Computed values

beta-quartz silicon(IV) oxide, uniaxial strain ε = +1% along [11-20] by PET-OMAD-S (machine-learned potential) => energy relative to the unstrained cell 0.518 meV/atom, uniaxial stress, positive in tension 1.198 GPa
HgZnSe2 (No. 156), uniaxial strain ε = -2% along [0001] by DFT-PBE => energy relative to the unstrained cell 2.142 meV/atom, uniaxial stress, positive in tension -1.217 GPa
AlB2-type HfB2 (P6/mmm), +2.4% biaxial strain in the (0001) plane, other dimensions held by MACE-MPA-0 (machine-learned potential) => energy relative to the unstrained cell 22.13 meV/atom, mean in-plane stress, positive in tension 14.46 GPa
LaYS3 (P3m1), +3.6% uniaxial strain along [0001] by DFT-PBE => energy relative to the unstrained cell 3.432 meV/atom, uniaxial stress, positive in tension 1.258 GPa
In3Ga3Al2As8 (No. 156), +2.4% isotropic strain within the (0001) plane by GFN1-xTB (tight binding) => energy relative to the unstrained cell 9.221 meV/atom, mean in-plane stress, positive in tension 2.458 GPa
In3AlSb3As (Pm), +3.6% uniaxial strain along [010], other dimensions held by MACE-MPA-0 (machine-learned potential) => energy relative to the unstrained cell 8.895 meV/atom, uniaxial stress, positive in tension 2.363 GPa
MgZnO2 (No. 115), -0.8% isotropic strain within the (110) plane by rigid-ion Morse (force field) => energy relative to the unstrained cell 0.345 meV/atom, mean in-plane stress, positive in tension -0.596 GPa
Sr2CaO3 (P-3m1), -2.4% biaxial strain in the (0001) plane by revPBE+D3 => energy relative to the unstrained cell 11.39 meV/atom, mean in-plane stress, positive in tension -4.871 GPa
c-boron monophosphide, uniaxial strain ε = -1.5% along [111] by GFN1-xTB (tight binding) => energy relative to the unstrained cell 3.077 meV/atom, uniaxial stress, positive in tension -5.539 GPa
zinc blende hafnium(IV) carbide, uniaxial strain ε = +1.2% along [111] by rev-vdW-DF2 => energy relative to the unstrained cell 1.155 meV/atom, uniaxial stress, positive in tension 1.987 GPa
Rb2GeS3 (No. 12), +3% isotropic strain within the (001) plane by PET-OMat-S (machine-learned potential) => energy relative to the unstrained cell 4.558 meV/atom, mean in-plane stress, positive in tension 0.696 GPa
TiNiCo2Si2 (P21/c), +1.2% shear strain between [100] and [010] by PET-OMat-S (machine-learned potential) => energy relative to the unstrained cell 0.467 meV/atom, shear stress 1.050 GPa
AuAl2Bi2 (No. 15), uniaxial strain ε = +0.5% along [001] by MACE-MPA-0 (machine-learned potential) => energy relative to the unstrained cell 0.056 meV/atom, uniaxial stress, positive in tension 0.150 GPa
B8 FeO (P63/mmc), +3% uniaxial strain along [11-20] by PET-OMat-S (machine-learned potential) (remark: doubtful: it relaxed to a cell whose proportions differ from the given one's by over 8%) => energy relative to the unstrained cell 0.203 meV/atom, uniaxial stress, positive in tension 4.506 GPa
TiSn3O8 (No. 71), uniaxial strain ε = -4.5% along [100] by rigid-ion Morse (force field) => energy relative to the unstrained cell 28.86 meV/atom, uniaxial stress, positive in tension -18.07 GPa
Zn3InAlO6 (No. 160), +1% isotropic strain within the (0001) plane by DFT (LDA) => energy relative to the unstrained cell 1.894 meV/atom, mean in-plane stress, positive in tension 2.668 GPa